Relaxed structures from a DFT study of these cases:
- a regular Si-Si bond with added F near the interface of SiO2 on Si(001) (model 2)
- a regular Si-Si bond near the interface of SiO2 on Si(001) (model 2)

They can include metastable forms and reference structures, such as a clean host or a free molecule. Learned potentials proposed many of the starting structures, and made any amorphous part.

A periodic cell (FH6O84Si167, charge -1), relaxed in r2SCAN:
258
Lattice="12.1738 0 0 0 12.1738 0 0.0833 -0.0539 29.9199" pbc="T T T"
H 12.106 8.174 0.053
Si 9.062 6.948 0.215
Si 7.035 10.747 0.543
Si 4.101 5.234 0.666
O 7.842 7.932 0.657
Si 0.93 0.412 0.826
O 8.593 5.571 0.925
O 3.834 6.784 1.047
H 3.523 1.228 1.092
Si 10.059 3.01 1.095
Si 11.155 7.753 1.097
O 2.036 11.418 1.132
Si 4.908 1.755 1.215
Si 0.021 4.097 1.224
Si 10.907 11.644 1.262
Si 7.307 8.836 1.942
O 2.971 9.09 1.869
Si 6.139 0.048 2.211
Si 8.727 4.588 2.233
Si 1.127 2.333 2.304
Si 4.731 3.75 2.37
Si 3.525 7.641 2.407
Si 2.503 10.554 2.445
Si 9.909 1.149 2.478
Si 12.046 6.065 2.467
Si 10.981 9.653 2.465
Si 6.732 4.267 3.536
Si 5.573 7.989 3.497
Si 7.919 0.658 3.634
Si 9.019 9.183 3.621
Si 4.34 11.485 3.606
Si 2.952 2.998 3.682
Si 1.786 6.671 3.706
Si 10.262 5.456 3.823
Si 0.627 10.217 3.822
Si 11.633 1.811 3.874
Si 6.118 6.12 4.898
Si 3.668 1.149 4.969
Si 7.298 2.471 4.99
Si 9.623 7.345 5.048
Si 4.922 9.702 5.008
Si 8.475 10.989 5.015
Si 2.384 4.832 5.051
Si 0.034 12.101 5.122
Si 10.958 3.651 5.16
Si 1.204 8.425 5.166
Si 5.475 1.814 6.345
Si 4.279 5.47 6.313
Si 1.879 0.556 6.408
Si 9.099 3.026 6.429
Si 7.843 6.698 6.411
Si 11.485 7.883 6.436
Si 3.085 9.085 6.397
Si 6.685 10.347 6.398
Si 10.321 11.535 6.397
Si 0.608 4.265 6.483
Si 6.078 -0.005 7.735
Si 4.87 3.639 7.713
Si 3.662 7.268 7.746
Si 9.726 1.182 7.763
Si 1.241 2.389 7.765
Si 8.486 4.864 7.771
Si 12.13 6.08 7.815
Si 7.264 8.528 7.775
Si 10.914 9.726 7.78
Si 2.46 10.912 7.763
Si 7.91 0.549 9.106
Si 11.577 1.773 9.116
Si 3.055 3.024 9.116
Si 6.67 4.225 9.121
Si 1.814 6.713 9.122
Si 5.444 7.914 9.131
Si 9.092 9.119 9.134
Si 0.596 10.332 9.106
Si 4.266 11.554 9.108
Si 10.311 5.452 9.155
Si 7.279 2.354 10.442
Si 2.425 4.868 10.45
Si 3.651 1.181 10.488
Si 10.934 3.588 10.461
Si 6.092 6.087 10.451
Si 9.703 7.305 10.478
Si 1.19 8.537 10.501
Si 4.852 9.758 10.484
Si 8.505 10.934 10.516
Si 12.18 12.13 10.511
Si 5.483 1.751 11.845
Si 9.101 2.925 11.79
Si 0.586 4.259 11.79
Si 4.261 5.479 11.798
Si 7.895 6.708 11.835
Si 3.01 9.194 11.844
Si 1.841 0.558 11.886
Si 11.514 7.937 11.856
Si 6.675 10.317 11.857
Si 10.36 11.506 11.888
Si 1.237 2.447 13.14
Si 4.901 3.624 13.123
Si 8.492 4.798 13.057
Si 12.084 6.067 13.135
Si 3.633 7.343 13.107
Si 9.729 1.149 13.232
Si 7.37 8.514 13.264
Si 10.966 9.729 13.335
Si 6.047 12.107 13.255
Si 2.432 10.934 13.364
Si 1.777 6.716 14.378
Si 11.604 1.856 14.501
Si 3.103 3.007 14.468
Si 6.71 4.26 14.477
Si 10.234 5.417 14.456
Si 5.451 7.942 14.471
Si 7.872 0.544 14.598
Si 9.112 9.287 14.721
Si 0.589 10.35 14.782
Si 4.293 11.483 14.754
Si 8.667 7.042 15.135
Si 2.554 4.943 15.649
Si 7.408 2.477 15.831
Si 10.994 3.688 15.85
Si 6.164 6.147 15.761
Si 12.16 0.166 16.031
Si 3.697 1.27 15.954
Si 1.284 8.374 15.981
Si 4.924 9.556 16.122
Si 8.511 11.063 16.183
O 7.64 6.661 16.427
F 10.491 6.971 16.931
Si 0.728 4.441 17.005
Si 4.157 5.994 17.042
Si 5.599 1.985 17.189
Si 9.353 2.654 17.192
Si 10.118 0.341 17.272
Si 3.29 8.237 17.302
Si 1.845 0.846 17.352
Si 11.98 7.28 17.432
Si 6.82 9.948 17.55
O 0.421 5.845 17.853
O 5.344 3.314 18.098
O 6.075 0.835 18.232
H 2.216 11.852 18.193
Si 1.538 2.909 18.531
O 9.113 3.39 18.668
Si 4.29 4.377 18.715
O 11.671 8.097 18.778
O 2.996 8.532 18.905
Si 6.055 11.597 19.008
O 2.943 3.544 19.103
O 10.088 10.155 19.097
Si 7.443 8.384 19.339
O 9.012 7.855 19.409
Si 10.549 11.679 19.399
O 6.391 7.13 19.514
Si 10.407 8.667 19.6
O 4.557 11.401 19.617
O 0.512 2.867 19.793
O 12.112 11.744 19.884
O 4.934 4.964 20.081
Si 8.925 3.195 20.262
O 7.077 11.687 20.272
O 7.931 1.957 20.541
Si 2.987 8.347 20.514
Si 5.46 6.388 20.633
H 7.256 9.195 20.565
O 9.667 0 20.673
O 2.372 0.064 20.834
Si 8.148 0.434 21.041
O 10.347 2.858 20.952
O 8.287 4.487 21.011
O 4.157 7.307 20.968
O 1.51 7.921 21.025
Si 3.696 11.298 20.974
O 11.02 8.757 21.092
Si 11.93 2.746 21.203
O 3.285 9.763 21.217
Si 0.797 12.132 21.21
O 0.208 1.327 21.838
O 11.729 6.424 21.828
Si 0.077 7.952 21.784
O 6.354 6.009 21.942
O 4.599 11.738 22.235
O 0.148 3.888 22.259
Si 7.368 4.794 22.32
O 0.701 10.983 22.32
H 7.963 0.308 22.49
O 6.598 3.428 22.759
Si 12.029 5.308 22.942
O 0.188 8.644 23.258
O 8.264 5.225 23.608
Si 0.087 10.229 23.593
O 1.173 5.796 23.72
Si 4.627 0.022 23.776
O 4.982 1.59 23.771
O 10.742 10.761 23.795
O 10.837 5.298 24.018
Si 6.136 2.652 24.104
O 3.172 11.929 24.434
Si 9.452 4.787 24.623
O 5.738 11.411 24.634
O 9.58 3.172 24.731
O 7.356 1.856 24.829
O 8.23 10.639 24.772
O 6.339 8.885 24.95
O 0.979 10.547 24.914
O 3.254 5.209 25.013
O 5.616 6.36 24.956
Si 9.75 11.098 25.028
O 5.521 3.751 25.106
O 9.686 0.538 25.241
Si 1.67 5.4 25.189
Si 8.857 1.917 25.445
Si 6.751 10.395 25.351
Si 4.76 5.101 25.507
Si 2.417 11.004 25.514
O 0.987 3.973 25.596
Si 6.065 7.606 25.88
O 3.331 9.721 25.888
O 9.23 5.45 26.088
O 1.304 6.612 26.205
O 10.328 10.176 26.223
O 2.929 2.486 26.571
O 7.401 7.245 26.714
O 0.471 1.553 26.81
Si 1.384 2.917 26.767
O 4.877 7.917 26.931
O 2.194 11.776 26.915
O 8.785 2.238 27.024
O 6.693 10.536 26.982
O 4.741 5.172 27.123
H 3.629 2.653 27.212
Si 8.293 6.022 27.279
Si 3.75 9.005 27.289
O 12.038 8.501 27.494
Si 1.112 7.43 27.594
Si 11.148 9.874 27.572
Si 0.922 0.237 27.68
O 7.313 4.816 27.763
O 12.033 11.207 27.845
O 2.445 8.3 27.929
O 5.439 2.921 28.08
O 1.115 3.704 28.136
Si 5.778 4.513 28.159
O 5.524 0.298 28.254
O 4.436 10.06 28.321
Si 5.854 10.871 28.361
O 9.287 0.152 28.49
Si 8.886 1.722 28.537
O 9.161 6.592 28.525
O 0.94 6.284 28.742
O 10.02 9.79 28.756
Si 5.871 1.676 29.043
O 1.267 0.76 29.175
O 7.465 1.828 29.295
Si 1.312 4.783 29.303
O 9.888 2.649 29.398
O 5.495 5.126 29.617
Si 9.401 11.094 29.583
O 2.889 4.693 29.732

A periodic cell (FH6O84Si167, net moment 1 μB), relaxed in r2SCAN:
258
Lattice="12.1738 0 0 0 12.1738 0 0.0833 -0.0539 29.9199" pbc="T T T"
H 12.116 8.181 0.057
Si 9.064 6.952 0.204
Si 7.027 10.75 0.536
Si 4.1 5.24 0.665
O 7.845 7.936 0.652
Si 0.927 0.412 0.818
O 8.594 5.578 0.921
O 3.838 6.79 1.049
H 3.517 1.229 1.103
Si 10.054 3.01 1.086
Si 11.156 7.756 1.09
O 2.033 11.421 1.137
Si 4.902 1.757 1.213
Si 0.018 4.097 1.218
Si 10.902 11.646 1.257
Si 7.306 8.841 1.931
O 2.971 9.097 1.876
Si 6.135 0.051 2.208
Si 8.722 4.59 2.223
Si 1.121 2.334 2.3
Si 4.724 3.752 2.369
Si 3.524 7.646 2.405
Si 2.5 10.561 2.448
Si 9.905 1.151 2.476
Si 12.041 6.066 2.462
Si 10.98 9.656 2.461
Si 6.726 4.269 3.529
Si 5.573 7.995 3.494
Si 7.914 0.661 3.632
Si 9.017 9.187 3.615
Si 4.339 11.492 3.609
Si 2.944 3.001 3.679
Si 1.782 6.674 3.698
Si 10.256 5.456 3.816
Si 0.623 10.22 3.823
Si 11.629 1.811 3.871
Si 6.112 6.122 4.889
Si 3.66 1.157 4.973
Si 7.29 2.476 4.988
Si 2.376 4.837 5.045
Si 9.619 7.346 5.038
Si 4.921 9.706 5.006
Si 8.474 10.992 5.012
Si 0.029 12.104 5.123
Si 10.952 3.653 5.154
Si 1.202 8.424 5.161
Si 5.467 1.826 6.348
Si 4.274 5.475 6.303
Si 1.873 0.56 6.412
Si 9.092 3.03 6.425
Si 7.838 6.698 6.399
Si 11.48 7.883 6.426
Si 3.084 9.084 6.392
Si 6.686 10.353 6.396
Si 10.317 11.538 6.399
Si 0.599 4.272 6.476
Si 6.077 0.004 7.73
Si 4.858 3.656 7.715
Si 3.659 7.265 7.741
Si 9.721 1.19 7.762
Si 1.23 2.401 7.761
Si 8.48 4.869 7.764
Si 12.118 6.085 7.811
Si 7.258 8.525 7.762
Si 10.912 9.723 7.773
Si 2.456 10.907 7.758
Si 7.903 0.571 9.108
Si 11.568 1.793 9.113
Si 3.039 3.039 9.114
Si 6.666 4.239 9.122
Si 1.807 6.711 9.114
Si 5.444 7.908 9.127
Si 9.085 9.112 9.12
Si 0.594 10.326 9.104
Si 4.264 11.558 9.097
Si 10.298 5.458 9.155
Si 3.643 1.186 10.464
Si 7.275 2.378 10.46
Si 10.921 3.605 10.478
Si 2.397 4.874 10.461
Si 6.076 6.089 10.473
Si 9.701 7.312 10.489
Si 1.188 8.527 10.499
Si 4.842 9.752 10.476
Si 8.507 10.932 10.493
Si 12.182 12.143 10.486
Si 5.462 1.75 11.831
Si 9.09 2.964 11.824
Si 0.559 4.277 11.824
Si 4.24 5.474 11.801
Si 7.892 6.704 11.849
Si 3.009 9.184 11.844
Si 6.668 10.345 11.838
Si 10.357 11.519 11.845
Si 1.843 0.566 11.858
Si 11.512 7.931 11.86
Si 1.224 2.436 13.127
Si 4.853 3.607 13.113
Si 8.477 4.819 13.121
Si 3.634 7.331 13.118
Si 9.696 1.132 13.206
Si 12.023 6.079 13.196
Si 7.318 8.562 13.209
Si 10.975 9.746 13.294
Si 2.428 10.946 13.336
Si 6.026 12.11 13.262
Si 11.591 1.77 14.442
Si 1.758 6.733 14.381
Si 3.067 3.002 14.478
Si 6.655 4.218 14.466
Si 5.463 7.944 14.488
Si 7.857 0.529 14.599
Si 10.17 5.451 14.575
Si 9.08 9.313 14.575
Si 0.599 10.367 14.753
Si 4.269 11.483 14.756
Si 2.474 4.936 15.65
Si 6.065 6.088 15.749
Si 10.941 3.56 15.758
Si 7.377 2.459 15.855
Si 12.158 0.141 16.016
Si 3.665 1.266 15.961
Si 1.356 8.44 15.963
Si 4.934 9.562 16.129
Si 8.501 10.998 16.149
O 7.49 6.441 16.566
F 10.47 7.74 16.63
Si 8.998 5.816 16.749
Si 0.58 4.446 16.918
Si 4.074 5.985 17.029
Si 10.11 0.265 17.232
Si 5.558 1.973 17.204
Si 9.34 2.576 17.202
Si 1.795 0.913 17.347
Si 11.927 7.459 17.309
Si 3.309 8.255 17.313
O 12.182 5.886 17.513
Si 6.82 9.94 17.545
O 5.265 3.302 18.099
O 6.062 0.838 18.25
H 2.165 11.96 18.241
Si 1.435 3 18.519
O 9.126 3.176 18.733
Si 4.235 4.388 18.713
O 11.645 8.014 18.788
O 3.003 8.542 18.909
Si 6.051 11.589 19.007
O 2.85 3.615 19.087
O 10.095 10.11 19.079
Si 7.417 8.376 19.346
O 8.984 7.828 19.383
Si 10.552 11.637 19.375
O 6.355 7.134 19.507
Si 10.391 8.623 19.601
O 4.555 11.373 19.609
O 0.421 2.898 19.783
O 12.112 11.727 19.857
O 4.901 4.965 20.068
Si 8.904 3.113 20.334
O 7.083 11.645 20.258
Si 2.977 8.348 20.523
O 9.669 -0.025 20.636
Si 5.435 6.381 20.634
H 7.257 9.187 20.571
O 7.904 1.9 20.693
O 2.369 0.041 20.817
O 8.243 4.447 20.984
O 4.133 7.294 20.974
O 1.49 7.934 21.008
Si 3.699 11.289 20.975
Si 8.152 0.352 21.078
O 10.318 2.84 21.061
O 10.989 8.716 21.093
Si 11.912 2.737 21.231
O 3.294 9.755 21.233
Si 0.794 12.11 21.192
O 0.223 1.311 21.816
O 11.744 6.396 21.821
Si 0.065 7.933 21.785
O 6.346 6.004 21.926
O 4.605 11.752 22.223
O 0.175 3.869 22.278
Si 7.353 4.783 22.311
O 0.68 10.958 22.294
H 7.997 0.118 22.514
O 6.561 3.439 22.77
Si 12.04 5.293 22.951
O 0.17 8.632 23.252
O 8.272 5.217 23.578
Si 0.073 10.22 23.583
O 1.178 5.797 23.726
Si 4.622 0.021 23.773
O 4.966 1.591 23.78
O 10.731 10.758 23.787
O 10.84 5.288 24.015
Si 6.121 2.65 24.113
O 3.164 11.913 24.416
Si 9.448 4.784 24.613
O 5.735 11.407 24.624
O 9.572 3.17 24.731
O 7.352 1.847 24.812
O 8.226 10.633 24.775
O 6.332 8.882 24.947
O 0.972 10.54 24.897
O 3.257 5.202 25.02
O 5.621 6.352 24.96
Si 9.745 11.095 25.026
O 5.521 3.741 25.132
O 9.681 0.536 25.237
Si 1.674 5.398 25.195
Si 6.744 10.392 25.348
Si 8.849 1.913 25.439
Si 4.762 5.098 25.517
Si 2.408 10.995 25.503
O 0.988 3.972 25.599
Si 6.061 7.606 25.881
O 3.319 9.713 25.883
O 9.216 5.455 26.072
O 1.306 6.61 26.21
O 10.33 10.176 26.219
O 2.923 2.467 26.577
O 7.396 7.251 26.72
O 0.463 1.552 26.811
Si 1.382 2.912 26.768
O 4.87 7.916 26.929
O 2.183 11.772 26.9
O 8.766 2.232 27.019
O 6.684 10.538 26.979
O 4.74 5.178 27.134
H 3.629 2.664 27.202
Si 8.291 6.026 27.272
Si 3.742 9.002 27.286
O 12.034 8.499 27.496
Si 1.109 7.43 27.596
Si 11.145 9.872 27.57
Si 0.917 0.234 27.674
O 7.316 4.821 27.767
O 2.44 8.299 27.935
O 12.029 11.205 27.85
O 5.441 2.926 28.084
O 1.119 3.7 28.139
Si 5.781 4.518 28.163
O 5.514 0.3 28.255
O 4.426 10.062 28.317
Si 5.842 10.873 28.353
O 9.284 0.15 28.486
Si 8.877 1.719 28.532
O 9.166 6.594 28.517
O 0.933 6.284 28.745
O 10.015 9.787 28.755
Si 5.867 1.677 29.041
O 1.269 0.756 29.171
O 7.461 1.819 29.301
Si 1.311 4.784 29.299
O 9.881 2.647 29.393
O 5.498 5.127 29.625
Si 9.395 11.092 29.576
O 2.886 4.699 29.738

A periodic cell (FH6O84Si167, charge +1), relaxed in r2SCAN:
258
Lattice="12.1738 0 0 0 12.1738 0 0.0833 -0.0539 29.9199" pbc="T T T"
H 12.126 8.178 0.061
Si 9.068 6.948 0.206
Si 7.029 10.747 0.533
Si 4.104 5.238 0.665
O 7.851 7.935 0.654
Si 0.931 0.406 0.815
O 8.597 5.578 0.931
H 3.522 1.224 1.112
Si 10.06 3.006 1.087
O 3.846 6.788 1.054
Si 11.161 7.753 1.089
O 2.038 11.418 1.14
Si 4.907 1.754 1.213
Si 0.023 4.093 1.216
Si 10.906 11.643 1.255
Si 7.31 8.84 1.929
O 2.975 9.092 1.885
Si 6.142 0.048 2.206
Si 8.727 4.585 2.225
Si 1.127 2.329 2.297
Si 4.729 3.749 2.369
Si 3.53 7.641 2.408
Si 2.505 10.558 2.449
Si 9.914 1.147 2.479
Si 12.045 6.061 2.461
Si 10.986 9.652 2.46
Si 6.731 4.264 3.529
Si 5.58 7.992 3.495
Si 7.921 0.657 3.63
Si 9.023 9.183 3.613
Si 4.347 11.49 3.608
Si 2.949 2.996 3.677
Si 1.785 6.667 3.699
Si 10.264 5.45 3.817
Si 0.627 10.217 3.823
Si 11.64 1.806 3.873
Si 6.118 6.118 4.887
Si 3.667 1.153 4.972
Si 7.297 2.471 4.987
Si 2.382 4.829 5.046
Si 9.626 7.343 5.035
Si 4.928 9.703 5.004
Si 8.482 10.988 5.009
Si 0.04 12.098 5.125
Si 10.96 3.647 5.154
Si 1.209 8.42 5.159
Si 5.474 1.823 6.346
Si 4.28 5.471 6.301
Si 1.885 0.554 6.416
Si 9.1 3.026 6.423
Si 7.844 6.694 6.395
Si 11.486 7.879 6.421
Si 3.092 9.079 6.39
Si 6.692 10.35 6.393
Si 10.324 11.534 6.396
Si 0.605 4.264 6.479
Si 6.084 0 7.728
Si 4.865 3.653 7.712
Si 3.664 7.261 7.738
Si 9.729 1.185 7.761
Si 1.238 2.393 7.765
Si 8.487 4.865 7.76
Si 12.127 6.083 7.807
Si 7.263 8.521 7.756
Si 10.921 9.72 7.768
Si 2.471 10.899 7.763
Si 7.907 0.573 9.104
Si 11.569 1.787 9.117
Si 3.048 3.037 9.112
Si 6.674 4.236 9.118
Si 10.307 5.453 9.147
Si 1.814 6.706 9.111
Si 5.452 7.902 9.122
Si 9.092 9.107 9.111
Si 0.603 10.321 9.099
Si 4.281 11.554 9.105
Si 3.65 1.185 10.463
Si 7.279 2.377 10.459
Si 10.93 3.606 10.476
Si 2.406 4.872 10.458
Si 6.08 6.084 10.469
Si 9.709 7.309 10.479
Si 1.2 8.526 10.496
Si 4.854 9.736 10.485
Si 8.512 10.925 10.484
Si 12.199 12.134 10.487
Si 5.465 1.753 11.83
Si 9.094 2.973 11.815
Si 0.568 4.279 11.82
Si 4.248 5.47 11.799
Si 7.905 6.69 11.837
Si 11.52 7.921 11.847
Si 3.015 9.184 11.849
Si 6.682 10.359 11.846
Si 10.349 11.533 11.833
Si 1.851 0.573 11.86
Si 1.227 2.442 13.129
Si 4.85 3.605 13.117
Si 8.477 4.816 13.128
Si 3.643 7.328 13.113
Si 9.706 1.145 13.199
Si 12.037 6.08 13.196
Si 7.316 8.529 13.221
Si 11.026 9.749 13.289
Si 2.442 10.957 13.33
Si 6.022 12.113 13.268
Si 11.589 1.785 14.442
Si 1.77 6.74 14.381
Si 3.064 3.01 14.487
Si 6.656 4.202 14.466
Si 5.456 7.935 14.507
Si 9.047 9.509 14.482
Si 7.869 0.528 14.578
Si 10.173 5.464 14.565
Si 0.626 10.393 14.765
Si 4.268 11.487 14.766
Si 2.472 4.945 15.66
Si 10.932 3.574 15.763
Si 6.061 6.067 15.759
Si 7.375 2.443 15.871
Si 12.158 0.164 16.021
Si 3.656 1.27 15.968
Si 1.384 8.46 15.953
Si 4.933 9.565 16.135
Si 8.502 11.01 16.218
F 10.481 7.862 16.494
O 7.49 6.423 16.57
Si 9.008 5.837 16.765
Si 0.561 4.484 16.917
Si 4.073 5.985 17.043
Si 5.545 1.964 17.215
Si 9.338 2.588 17.216
Si 11.899 7.518 17.24
Si 10.127 0.286 17.261
Si 3.317 8.256 17.325
Si 1.783 0.947 17.356
O 12.12 5.937 17.434
Si 6.801 9.926 17.567
O 5.254 3.297 18.102
O 6.054 0.826 18.251
H 2.139 12.002 18.265
Si 1.411 3.038 18.529
O 9.12 3.211 18.731
Si 4.231 4.386 18.727
O 11.597 8.06 18.715
O 3.009 8.547 18.913
Si 6.04 11.586 19.026
O 2.836 3.63 19.09
O 10.029 10.122 19.104
O 8.968 7.812 19.361
Si 7.405 8.36 19.363
Si 10.531 11.635 19.409
O 6.338 7.128 19.518
Si 10.365 8.627 19.586
O 4.544 11.359 19.613
O 0.398 2.913 19.783
O 12.094 11.702 19.867
O 4.899 4.955 20.079
Si 8.89 3.127 20.337
O 7.079 11.644 20.267
Si 2.967 8.344 20.53
H 7.26 9.181 20.584
O 9.655 -0.007 20.661
O 7.884 1.909 20.657
Si 5.423 6.373 20.653
O 2.357 0.03 20.808
O 8.233 4.457 20.99
O 4.116 7.282 20.978
O 1.474 7.928 20.986
Si 3.688 11.282 20.984
Si 8.133 0.373 21.088
O 10.301 2.834 21.06
O 10.984 8.694 21.065
Si 11.896 2.736 21.238
O 3.285 9.747 21.242
Si 0.786 12.1 21.197
O 0.211 1.306 21.802
O 11.74 6.383 21.816
Si 12.228 7.92 21.777
O 6.336 6.001 21.941
O 4.596 11.754 22.222
O 0.161 3.86 22.288
Si 7.347 4.782 22.328
O 0.679 10.953 22.302
H 7.966 0.163 22.525
O 6.567 3.431 22.776
Si 12.036 5.289 22.958
O 0.156 8.624 23.238
O 8.271 5.221 23.586
Si 0.069 10.209 23.588
O 1.178 5.793 23.723
Si 4.617 0.017 23.777
O 4.965 1.585 23.783
O 10.729 10.75 23.789
O 10.837 5.292 24.02
Si 6.12 2.644 24.123
O 3.157 11.905 24.413
Si 9.447 4.782 24.62
O 5.73 11.397 24.62
O 9.568 3.167 24.726
O 7.35 1.841 24.822
O 8.224 10.635 24.771
O 6.337 8.876 24.947
O 0.972 10.518 24.898
O 3.258 5.204 25.019
O 5.625 6.347 24.964
Si 9.743 11.092 25.029
O 5.518 3.738 25.135
O 9.684 0.533 25.236
Si 1.675 5.396 25.195
Si 6.743 10.387 25.347
Si 8.851 1.91 25.442
Si 4.761 5.096 25.521
Si 2.407 10.984 25.504
O 0.988 3.97 25.597
Si 6.065 7.601 25.884
O 3.325 9.707 25.884
O 9.218 5.448 26.079
O 1.302 6.608 26.207
O 10.326 10.172 26.222
O 2.925 2.461 26.566
O 7.4 7.248 26.724
O 0.463 1.549 26.811
Si 1.385 2.907 26.764
O 4.875 7.912 26.932
O 2.179 11.764 26.898
O 8.775 2.232 27.021
O 6.683 10.536 26.978
O 4.737 5.175 27.137
H 3.631 2.654 27.193
Si 8.292 6.022 27.276
Si 3.744 8.996 27.287
O 12.034 8.496 27.497
Si 1.109 7.426 27.594
Si 11.145 9.868 27.57
Si 0.916 0.23 27.671
O 7.316 4.817 27.77
O 2.442 8.293 27.934
O 12.025 11.203 27.851
O 5.44 2.922 28.084
O 1.129 3.694 28.137
Si 5.781 4.514 28.163
O 5.514 0.296 28.258
O 4.426 10.056 28.319
Si 5.84 10.869 28.35
O 9.285 0.146 28.488
Si 8.88 1.716 28.532
O 9.168 6.587 28.522
O 0.933 6.28 28.744
O 10.017 9.782 28.759
Si 5.87 1.674 29.038
O 1.272 0.75 29.17
O 7.463 1.816 29.301
Si 1.315 4.781 29.294
O 9.885 2.639 29.399
O 5.502 5.12 29.627
Si 9.397 11.088 29.574
O 2.887 4.698 29.745
